[r2SCAN+D4] Mo2S3 (P21/m) (remark: the magnetic order is undecided): magnetization M = 0.03 μB per atom
[r2SCANh] trigonal Ra2LaTaO6 (P-3m1): magnetization M = 0.00 μB per atom